gaseous ReO(OH)⁻, doublet, anion of: hydroxooxorhenium
functional: B2GP-PLYP-D3(BJ)//ωB97X-D3(BJ)
ΔEel(doublet → quartet): 0.62 eV

gaseous WF2(NH2), name: amidodifluorotungsten
functional: ωB97M-V//ωB97X-D3(BJ)
remark: a ground state's spin is unsure
ΔEel(doublet → quartet): 0.04 eV